Computed values

the reaction Ir(CH2CHCHCH2)(Cp)* → Ir(CH2CHCHCH2)* + (Cp)* on Ir(111) was studied in rev-vdW-DF2 (remark: the saddle is mainly another motion than the bond's breaking), where its Ir-C distance in the transition state (breaking bond) equals 2.28 Å, its magnitude of the transition state's imaginary frequency (rigid slab) equals 31 cm-1, its net Bader charge on the adsorbate in the transition state equals 0.20 e and its zero-point correction to the forward barrier equals -0.07 eV.